First-principles data

Formula & System & Theory & Remark & ¹⁷O quadrupole coupling C_Q (eQV_zz/h) [MHz] \\
\hline
amorphous InGaZnO4 of low density (5.53 g/cm³) & O atom (bonded to 1 In, 1 Ga and 1 Zn; 2.24 Å from the defect) at interstitial H (charge -1; as a hydroxyl; nearest metals In at 2.5 Å, In at 2.7 Å, Ga at 2.9 Å, In at 3.0 Å and Ga at 3.0 Å) & HSE06 on r2SCAN geometries & such values missed their lab check; a learned potential made the glass; it may ionize in a larger cell; metals trap two of the electrons, and in HSE06 such forms are almost never as stable as charge +1 & 5.73 \\